DFT results

## monoclinic HfO2 (P21/c), Nb on Hf's site next to S on O's site, charge 0, spin 1/2, on the O site with 3 Hf at a mean 2.08 Å, about C1 symmetry, nucleus: O with 2 Hf at 2.07 to 2.08 Å and 1 Nb at 2.09 Å, 2.09 Å from the atom with the most spin
r²SCAN on HSE06 geometries results
remark: the sign means little, as η is near 1
quadrupole coupling eQVzz/h of ¹⁷O: 2.21 MHz